According to r2SCAN on HSE06 geometries, a Ga_As-H_i pair in zinc-blende GaAs (charge 0, spin 1/2, about Cs symmetry, nucleus: Ga with 4 As at 2.45 to 2.47 Å, 6.22 Å from the atom with the most spin, mean of 2 alike) (remark: the isotropic part lacks core polarization; in a test radical the isotropic part was over 25% off the all-electron value) has a gallium-69 contact hyperfine constant of 30.7 MHz and a b(⁶⁹Ga) (axial hf term, A∥ = a + 2b) of 5.91 MHz.
According to harmonic transition-state theory on r2SCAN+rVV10//rev-vdW-DF2, *CH3O → *HCHO + *H on Mo5Si3(110) (Si-terminated) (remark: the same calculation in rev-vdW-DF2 missed its lab check on barriers) has a log10(k1/s⁻¹), forward step, T = 200 °C of -2.2, a log10(k1/s⁻¹), forward step, T = 300 °C of 0.4, a log10(k1/s⁻¹), forward step, T = 400 °C of 2.3 and a log10 of the backward rate constant in site⁻¹ s⁻¹ at 300 °C and unit coverages of -0.1.
According to HSE06, Ti_La in hexagonal La2O3 in P-3m1, no. 164 (remark: less sure for a partly filled d or f shell; r2SCAN misplaces the host's 4f levels; a charge may not be stable; the host's gap may be too narrow; this method missed its lab check) has a charge-state transition level (4-/2-) under the CBM of 0.08 eV.
At the ωB97M-V//ωB97X-D3(BJ) level, the protolytic ligand substitution of Co(CH2CHCH2)(CO)3(g) with CH3CH(CH3)OH(g) that produces Co(CH3CH(CH3)O)(CO)3(g) and releases CH3CHCH2(g) (remark: this method missed its lab check on activation energies) shows a H(TS) − H(separated reactants) at 298 K on the singlet (S = 0) surface of 98.8 kJ/mol.
At the HSE06-D3(BJ)//r2SCAN+rVV10 with a CCSD(T) cluster correction level, the reaction O-SiH(NMe2)2* + H2O → O-Si(NMe2)2(OH)* + H2 (co-reactant's ligand exchange; following O-H* + SiH(NMe2)3 → O-SiH(NMe2)2* + HNMe2; the grafted Si is bonded to one O of the surface) on OH-terminated α-cristobalite SiO2(101) with 4.9 OH nm⁻² as single silanols (1.63 nm² supercell) (remark: r2SCAN+rVV10 missed its lab check on barriers; a higher saddle may lie on the way) shows a transition-state energy above the adsorbed reactants of 2.02 eV, a relative energy of the TS (separated reactants = 0) of 1.34 eV and an Ea,rev (from adsorbed products) of 1.98 eV.
According to r²SCAN, an O atom (bonded to 1 In and 3 Zn; to 1 In and 4 Zn without the defect; 2.57 Å from the defect) at an O vacancy (charge +2; the missing O was bonded to 1 In and 4 Zn; nearest metals Zn at 2.0 Å, Zn at 2.1 Å, Zn at 2.3 Å, In at 2.4 Å and Zn at 3.0 Å) in amorphous In-Zn oxide (In:Zn = 1:3) (remark: not checked against measurements; a learned potential made the glass; includes a lasting rearrangement of the glass; without the cell's charged background, about 0.2 eV higher per unit of positive charge; with the core hole its sign may differ) has an initial-state O 1s core-level shift (CLS) from the mean O binding energy in the defect-free film of 0.13 eV and an initial-state O 1s core-level binding energy shift relative to the same atom in the defect-free structure of 0.04 eV.
At the HSE06 level, a C_N-Mg_Al pair in w-AlN (charge -1, spin 1/2, about C3v symmetry, nucleus: C with 3 Al at 1.91 Å and 1 Mg at 2.16 Å, part of the defect and with the most spin) shows a smallest-magnitude principal value of the ¹³C hyperfine tensor of -31.1 MHz, a ¹³C hyperfine tensor eigenvalue with the second-largest absolute value of -31.1 MHz, a principal ¹³C hyperfine coupling constant of largest magnitude of 146 MHz and a core contribution to A_iso(¹³C) of -66.1 MHz.
At the LAK on r2SCAN geometries level, an In atom (bonded to 6 O at 2.10 to 2.23 Å) in amorphous multicomponent oxide with In, Ga and Zn cations in a mole ratio of 2:1:1 (melt-quench model no. 8, without defects) (remark: such values missed their lab check, which had only other elements; a learned potential made the glass) shows a C_Q(¹¹⁵In) of -90 MHz.
According to HSE06, Rh_Hf in baddeleyite-type HfO2 (charge -2, spin 1/2, about C1 symmetry, nucleus: O with 2 Hf at 1.98 Å and 1 Rh at 2.20 Å, 2.2 Å from the atom with the most spin) has a local p-channel spin population (PAW-sphere projection) of 0.077 electrons.
According to RPBE//r2SCAN+rVV10, the etch step Cl(g) → Cl (on its neighbour Si), with the surface's Ge-Si parted (the first reaction of Cl• near the Ge-Si dimer bond of (*Si)2(*SiCl)GeCl) on Si0.5Ge0.5(100)-(2×1), with one Cl on each dimer atom (near the site: one Si atom starts bonded to Cl at 2.04, Ge at 2.38, Ge at 2.39, Ge at 2.46 Å, 1.22 nm² cell) (remark: not checked against measurements; one random arrangement of the alloy; without the halogen atom's spin-orbit coupling) has an adsorption energy before reaction (negative if bound) of -0.08 eV.
According to LAK on r2SCAN geometries, an In atom (bonded to 5 O; 3.61 Å from the defect) at an O vacancy with one H 2.5 Å away (charge -1; as H on metal; the missing O was bonded to 3 In and 1 Zn; the metals nearest to the vacant site are In at 1.6 Å, In at 1.8 Å, Zn at 2.7 Å, In at 2.7 Å and In at 3.3 Å) in amorphous multicomponent oxide with In, Ga and Zn cations in a mole ratio of 5:1:3 (remark: such values missed their lab check, which had only other elements; a learned potential made the glass; metals trap two of the electrons, and in HSE06 such forms are almost never as stable as charge +1) has a C_Q(¹¹⁵In) of 401 MHz.
At the PBEsol ΔSCF on HSE06 geometries level, a Zn atom (bonded to 3 O at 1.95 to 2.10 Å and 2 F at 2.07 to 2.17 Å; bonded to the added F; 1.1 Å into the amorphous InGaZn4O7 from the interface) at an O vacancy with added 2 F (charge 0; 1.3 Å into the amorphous InGaZn4O7 from the interface) in a stack of amorphous HfO2/amorphous InGaZn4O7 heterostructure (remark: atoms' shifts narrowly missed their lab check; one small model of the interface) shows a defect-induced shift in the Zn 2p binding energy of the same atom of 0.33 eV, an initial-state term of ΔEB(Zn 2p) relative to the same atom in the defect-free model of 0.04 eV and a final-state (screening) contribution to the Zn 2p binding energy shift relative to the same atom in the defect-free structure of 0.29 eV.
At the r2SCAN+rVV10 level, the band of the symmetric Si-C stretch of CH3 bonded to Si (one mode per cell) at the reacting site after the step SiMe3(NMe2) → SiMe3* + NMe2* on ZrO2(-111) (monoclinic, clean surface) (cell area 1.3 nm²) (remark: such values missed their lab check in r2SCAN+rVV10; the product may have lower forms) shows a harmonic frequency of 622 cm-1 and a harmonic frequency with H replaced by D of 550 cm-1.
According to RPBE at r2SCAN's lattice, an Al_Si-C_Si pair in 3C-SiC (3C polytype, charge -1, Cs symmetry, local vibrational mode: the 2nd highest of 4, mostly of atoms other than the defect's C, in a phonon gap) (remark: its lab check passed, but had no case like this) has a harmonic vibrational frequency of 705 cm-1.
According to r2SCAN-D4/SMD//B3LYP-D4, the rupture of the Si–N linkage upon H2PO4⁻ attack on Si(NHSiH3)2(NH2)–NH2 (a molecular model of silicon nitride) in aqueous media (associative attack at 1 molar etchant, with 3 more water molecules included explicitly) (remark: this method missed its lab check; ωB97M-V's Si-N barriers are far below those from measured etch rates) has an activation free energy at 25 °C (largest rise from the reactants or any earlier minimum) of 31.0 kJ/mol and a decadic logarithm of the Eyring–Polanyi rate per bond in s⁻¹ at 25 °C with etchant at 1 mol dm⁻³ of 7.4.
At the B3LYP-D4/C-PCM level, aqueous Si–N hydrolysis (cluster: SiF3-N(CH3)SiH3, model for: SiCN, reagent: H2O, assisting species: H3PO4) (associative attack at 1 molar etchant, with 3 more water molecules included explicitly) (remark: this method missed its lab check; ωB97M-V's Si-N barriers are far below those from measured etch rates) shows a Gibbs free energy increase at 25 °C between the two points that define the ωB97M-V barrier of 47.7 kJ/mol.
At the GGA-PBEsol level, the band of the antisymmetric C-H stretch of CH3 bonded to Si (6 modes per cell) at the reacting site after the step SiMe3(NMe2) → SiMe3* + NMe2* on clean Cu(100) (cell area 1.0 nm²) (remark: such values missed their lab check in r2SCAN+rVV10; the product may have lower forms) shows an intensity-weighted ⟨ν̃_harm⟩ of 2992 cm-1.
According to HSE06, Mg on C's site next to O on C's site in C in Fd-3m (in its lowest form at each charge) has a charge-state transition level (2-/-) referenced to the VBM of 3.96 eV, a ∂(ε(-1/-2) − E_VBM)/∂P of 1 meV/GPa and a pressure derivative of the (-1/-2) level depth below the conduction-band minimum of 4 meV/GPa.
According to ωB97X-D3(BJ), the gas-phase abstraction Ru(C2H5)Cp(CO)2 + O → Ru(C2H4)Cp(CO)2 + OH has a R_C–H (reacting bond in reactant 1) of 1.10 angstrom, a MBO(C–H) for the reacting bond in the first reactant of 0.97, a Hirshfeld atomic charge on ruthenium in reactant 1 of 0.33 e and a C Hirshfeld charge (reaction site, first reactant) of -0.14 e.
At the ωB97X-D3(BJ) level, the transition state of the gas-phase ligand exchange Pt(acac)2 + SiCl4 → Pt(acac)Cl + SiCl3OC(CH3)(CHC(CH3)(O)) (singlet path, step 2 of 2; acac: acetylacetonate) shows an imaginary frequency ν‡ (absolute value) of 26 cm-1 and a Hirshfeld charge of the first reactant fragment of 0.19 e.
At the harmonic transition-state theory on RPBE//rev-vdW-DF2 level, the reaction Al(iPr-amd)(CH3)2* → Al(iPr-amd)(CH3)* + CH3* on Al/Cu-terminated η2-CuAl(001) (axes b < c < a) (iPr-amd: N,N'-diisopropylacetamidinate) shows a log10 of the backward rate constant in site⁻¹ s⁻¹ at 300 °C and unit coverages of 3.1 and a log10 of the reactive sticking probability at 300 °C of -19.1.
According to optB86b-vdW on r2SCAN geometries, Be_Ti in Ti3SiC2 in P6_3/mmc, no. 194 (lowest-energy inequivalent site) (remark: not checked against measurements) has a defect formation energy of dissolved Be, chemical potentials fixed by bulk Be and bulk Ti of 2.90 eV.
At the PBEsol on r2SCAN geometries level, one impact of a neutral 15 eV Ar atom on pristine Ge(100) in the p(2×2) asymmetric-dimer structure (normal incidence aimed 1.00 Å from one Ge and 1.57 Å from another, these lying 1.6 Å and 3.0 Å below the top respectively, slab at 0 K, at F_max on the projectile) (remark: not checked against measurements; one trajectory, not a mean) shows a P.E. w.r.t. the resting slab and a non-interacting projectile of 6.70 eV.
At the r²SCAN level, a F_O-Si_Y pair in C-type Y2O3 (Y site (6 × O, 2.25–2.33 Å), q = 0) (remark: such values missed their lab check) shows an O 1s XPS binding energy shift from the pristine host (initial-state approximation, one atom 1.9 Å away from the defect center) of 0.79 eV, an O 1s XPS binding energy shift from the pristine host (initial-state approximation, one atom 2.1 Å away from the defect center) of 0.77 eV, an O 1s XPS binding energy shift from the pristine host (initial-state approximation, one atom 2.2 Å away from the defect center) of 0.70 eV, an O 1s XPS binding energy shift from the pristine host (initial-state approximation, one atom 2.7 Å away from the defect center) of -0.55 eV, an O 1s XPS binding energy shift from the pristine host (initial-state approximation, one atom 2.8 Å away from the defect center) of -0.54 eV and an oxygen 1s initial-state core-level shift (CLS) in binding energy with respect to the pristine crystal, for the one atom with the lower value among 2 inequivalent types 3.8 Å from the center of the defect of 0.01 eV.
At the r²SCAN level, Mn at the Mo(110)/TiN(001) coincidence interface (most favorable segregation site, 1 solute per 0.84 nm², supercell with 12:10 surface cells, rotation angle 26.2°, in-plane strains in TiN of -1.9% and -4.1%) (remark: an idealized interface, with no sites tried inside the TiN) shows a minimum Mn-N distance from the solute of 2.06 angstrom, a minimum Mn-Mo distance from the solute of 2.64 angstrom, a minimum Mn-Ti distance from the solute of 2.77 angstrom, a Bader charge of the Mn solute of 0.24 e, a μ_Hirshfeld(Mn solute) of 3.39 μ_B and a site volume of the Mn solute from Voronoi tessellation of 16.7 Å^3.
According to ωB97M(2) with measured sublimation enthalpies, the reaction Rh(EtCp)(cod)(g) + 9/2 CH3OH(g) → Rh(s) + 15/2 C2H4(g) + 9/2 HCHO(g) (cod: 1,5-cyclooctadiene) (remark: the same calculation in ωB97M-V missed its lab check) has a heat of reaction at 298 K (ΔH) of 7.41 eV.
According to a mean-field microkinetic model on rev-vdW-DF2 (worse than guessing on published processes), two-step platinum thermal ALD on a Pt(111) substrate with a Pt(CH3)2(COD)–N2O pulse sequence (doses: 10 Pa for 2 s then 100 Pa for 10 s, with 5 s purges, cod: 1,5-cyclooctadiene) (remark: this model missed its lab check; the precursor already loosens a ligand as it lands; the model has no sink for the precursor's carbon, so any that stays limits growth; rests on which adsorbates are assumed to crowd each other; the precursor may go on decomposing, so the real window may end far lower; the film may be impure) has a lower bound of the atomic layer deposition temperature window, scanned over 50–400 °C of 375 °C.
According to r2SCAN ΔSCF on r2SCAN+rVV10 geometries, a Si atom (bonded to H, and to 3 W of the surface) of intact adsorbed SiH4 on clean W(110) (adsorbate coverage of 0.88 per nm²) (remark: its lab check passed, but had no case like this; partly dissociated, with a bond stretched by over 18%; at best metastable, as a reacted form is lower) has an EB(Si 2p3/2) (EF = 0, calibrated to one experimental line) of 100.18 eV.
At the HISS level, the Cl_O defect in a-In-Ga-O (In/Ga = 2/1) (O site, originally CN = 4 with r(Ga–O) = 1.87, 1.89 Å and r(In–O) = 2.41, 2.47 Å) (remark: a learned potential made the glass; not checked against measurements; one site in one model; includes a lasting rearrangement of the glass) shows an energy of reaction of ½Cl2 with the oxygen vacancy of charge 0 to give a filled site of charge +1 (Fermi level at the bottom of the conduction band, negative if energetically favourable) of -2.51 eV and an energy of reaction of ½Cl2 with the oxygen vacancy of charge +2 to give a filled site of charge +1 (Fermi level at the bottom of the conduction band, negative if energetically favourable) of -2.66 eV.
According to optB88-vdW//rev-vdW-DF2, the reaction HCOOH* → HCO* + OH* on Mo(110) precovered with 1.7 (CH3)3CN per nm² (1.75 nm² cell) (remark: the same calculation in rev-vdW-DF2 missed its lab check on clean surfaces' barriers; any barrier to entering the layer is left out) has an apparent activation barrier, referenced to the gas-phase reactant of -1.52 eV.
At the GGA-PBEsol level, Y/Mo co-doped tetragonal HfO2 (P42/nmc) with 6.25% Y and 3.12% Mo on the cation sites (stress-free, Hf29Y2MoO64 SQS supercell, one configuration) (remark: the same calculation in r2SCAN+rVV10 missed its lab check; the tetragonal cell is distorted, and is tetragonal only on average; the cell is held, and may deform if free; functionals disagree widely) shows an εr^S (static, mean) of 32.7, a smallest principal component of the clamped static dielectric tensor of 25.9, an intermediate principal component of the static permittivity tensor (clamped) of 33.6 and a largest principal low-frequency dielectric constant, clamped (fixed strain) of 38.6.
At the HISS level, Tc_Si in beta-Si3N4 (net magnetization 2 μB (q = -3), 3 μB (q = -4), metastable geometry for q = -3) (remark: one charge is never the lowest (negative U); an unsure charge correction; such values missed their lab check) shows a reorganization energy in charge state -3, from the optimized geometry of charge state -4 of 1.42 eV and a reorganization energy in charge state -4, from the optimized geometry of charge state -3 of 1.40 eV.